First-principles data

Crystal & System & Method & Remark & Energy to release H to an interstitial site 4.7 Å into amorphous InGaZnO$_4$, Fermi level at the VBM of amorphous InGaZnO$_4$ [eV] & Binding energy of H relative to interstitial H at 4.7 Å into the amorphous InGaZnO$_4$, positive for bound, E$_F$ at the a-InGaZnO$_4$ midgap [eV] & E$_b$(H) referenced to H interstitial 4.7 Å inside a-InGaZnO$_4$, bound > 0, E$_F$ = E$_C$ of a-InGaZnO$_4$ [eV] \\
\hline
C on O's site with added H near the interface of amorphous Al2O3 on amorphous InGaZnO4 & 3.5 Å into the amorphous InGaZnO4 from interface 2 & DFT-r2SCAN & one site in one model; includes a wider rearrangement of the stack; an unsure charge correction; the passivant doesn't stay bonded at the defect; not checked against measurements & -0.92 & -0.92 & -0.91 \\